Simulation summary

- Cu2In2Te3S (space group C2): HSE06 calculated band-gap energy 1.02 eV